compound, space group, system, method, remark, result
gas-phase dissociation BH2(iPr) → BH(iPr) + H, -, -, B2GP-PLYP-D3(BJ)//ωB97X-D3(BJ), not checked against measurements, BDE at 0 K 4.36 eV
carbon (C), Fd-3m, "Cu substitutional, charge -1, spin 1, about C2v symmetry, nucleus: C with 4 C at 1.50 to 1.56 Å, 2.61 Å from the atom with the most spin, mean of 4 alike", HSE06, -, ¹³C hyperfine tensor eigenvalue with the smallest absolute value -6.28 MHz; ¹³C hyperfine principal value A_2 (intermediate in magnitude) -8.06 MHz; largest-magnitude principal value of the ¹³C hyperfine tensor -8.60 MHz; part of the ¹³C hyperfine constant a_iso due to core-electron spin polarization 0.74 MHz
bare Ru(0001), -, "reaction Hf(NMe2)4 → C8H23HfN4* + H* (by C-H scission; Hf(NMe2)4 = tetrakis(dimethylamido)hafnium) at a full inhibitor layer of 1,2,4-triazole (bound by triazole → C2H3N3*; 3.8 per nm²), less one molecule per cell,, 1.57 nm² cell", r2SCAN+rVV10, not checked against measurements, "reaction energy to the adsorbed products, relative to the separated reactants -1.78 eV"
zinc monoxide (ZnO), -, "N–F defect pair (N(O)–F(O)), charge 0, Cs symmetry, atom: the defect's F, with 4 Zn as neighbours", r²SCAN, -, "ω_E (stiffest axis, all other atoms clamped) 283 cm-1; single-atom vibrational frequency along the axis of intermediate stiffness with all other atoms frozen 266 cm-1; single-atom vibrational frequency in the softest direction with all other atoms frozen 211 cm-1"
a-GeO2, -, "reaction Ge-O + H2O → Ge-OH + H-O of one molecule with one Ge-O bond, one typical bond, r = 1.75 Å, θ(Ge–O–Ge) = 122°, nearest neighbors of attacked Ge: 4 O, of leaving O: 2 Ge", transition-state theory on r2SCAN+rVV10, not checked against measurements; a learned potential made the glass; other bonds change too; may be several orders of magnitude too high; the attacked bond doesn't fully break; no tunnelling or back reaction, "log₁₀ k_eff (effective rate per bond in s⁻¹, equilibrium with 1 bar gas, 25 °C) -8.1"
ZnEt2 adsorbed on amorphous HfO2 with 6.7 F per nm², -, "coverage 0.84 per nm², intact", r2SCAN+rVV10, "one small patch, and a learned potential made the glass; the surface is metastable, as it has a lower form; a bond of the surface opens", shortest Zn(adsorbate)-Hf(surface) bond length 2.94 Å; shortest C(adsorbate)-Hf(surface) bond length 2.59 Å; shortest H(adsorbate)-Hf(surface) bond length 2.28 Å; maximum adsorption-induced Zn–C bond length change 0.067 Å
one Au atom on suspended single-layer 1H-TaS2 with one O substituting for S on the upper side, -, "initial adsorption site, atom arriving from below", rev-vdW-DF2, -, Bader charge of Au 0.22 e; Au magnetic moment (Hirshfeld) 0.00 Bohr magnetons; total spin magnetic moment 0 Bohr magnetons; shortest Au-S distance 2.46 Å; shortest Au-Ta distance 2.96 Å
w-GaN:Gd with Gd at 41.7% of cation sites, -, "fully relaxed Ga28Gd20N48 supercell, one special quasi-random structure", r²SCAN, the same calculation in r2SCAN+rVV10 missed its lab check, ε∞ (E ⊥ c) 6.38; ε_∞ parallel to c 6.37
ordered Hf0.5Zr0.5O2, P2_1, "Si substitutional on Hf, ordered phase of the alloy", HSE06, this charge state isn't settled, "closest silicon–oxygen distance, charge state +4 1.69 Å; off-center displacement of Si (charge state +4) 0.75 Å; closest silicon–oxygen distance, charge state +2 1.67 Å; off-center displacement of Si (charge state +2) 0.55 Å; closest silicon–oxygen distance, charge state 0 1.76 Å; off-center displacement of Si (charge state 0) 0.27 Å"
SiO2 on (001)-oriented Si (structure model 3), -, "Si dangling bond (backed by three Si, a centre of the Pb family) with added H near the interface, 0.9 angstroms inside the silicon from interface 1", HISS, one site in one model; shallow levels aren't counted; a lower structure may be missing, stable defect charge state q from VBM to CBM of Si 0.00 e
interstitial F in a stack of orthorhombic Hf0.5Zr0.5O2 between TiN(111) electrodes, -, "d = 1.1 Å from the electrode's outermost plane, interface 1, 6.3×10¹³ cm^-2", r²SCAN, one site in one model, "number of electrons transferred from the defect to the electrode (Bader) -0.42; length of the shortest bond formed by the F atom, with Zr 2.16 Å; Bader charge on F -0.84 e"
gaseous Hf(nBu)(NMe2)3, -, -, PBE0-D3(BJ), -, "coordination bond length Hf-C, central atom to ligand 2.247 Å; coordination bond length Hf-N, central atom to ligand 2.024 Å; IAO atomic charge at the Hf centre 1.35 e; QTAIM charge on the central Hf 2.38 e"
TiNF3 on N/Ti-terminated TiN(100), -, -, rev-vdW-DF2, this method missed its lab check, "E_form using solid Ti and HF, NH3 and H2 gases as references -6.63 eV"
"attack by H2O2, with retention of its O–O bond, that ruptures the Ta–O bond of a TaO(OH)2-OTaO(OH)2 cluster representing Ta2O5 in aqueous medium", -, "pathway with the entering group first bound to the metal, at 1 M etchant with 3 more explicit waters", LC-ωPBE-D3(BJ)/SMD//B3LYP-D4, "this method missed its lab check; the metal has fewer neighbors than in many solids, so may react far more easily than its film; the metal may hold too few waters; ωB97M-V's barriers on metals are below measured ones; forms with a further bridge, which can be much lower, were left out", "free energy of activation ΔG_act (25 °C, max. rise from reactants or any prior minimum) 63.2 kJ/mol; log10 k (Eyring, per bond, k in s⁻¹, 25 °C, 1 M etchant) 1.7"
amorphous In-Ga-Zn oxide (In:Ga:Zn = 2:3:1), -, "O atom (bonded to 1 In and 2 Ga; 2.62 Å from the defect) at interstitial H (charge -1; as a hydroxyl; nearest metals Zn at 2.5 Å, Ga at 2.6 Å, In at 2.8 Å, In at 2.9 Å and In at 3.0 Å)", HSE06 on r2SCAN geometries, "such values missed their lab check; a learned potential made the glass; metals trap two of the electrons, and in HSE06 such forms are almost never as stable as charge +1; includes a lasting rearrangement of the glass", ¹⁷O QCC (C_Q) 5.07 MHz
diffusion of Cu within the plane of the Σ3 (111)/[1-10] symmetric tilt GB of FCC Al, -, -, PBEsol, the same calculation in r2SCAN missed its lab check, "migration energy of the substitutional copper–aluminum vacancy complex along [1-10] 0.52 eV; migration energy of the substitutional copper–aluminum vacancy complex along [11-2] 0.52 eV; E_m(Cu_i) along [1-10], interstitial or interstitialcy 0.47 eV; E_m(Cu_i) along [11-2], interstitial or interstitialcy 0.47 eV"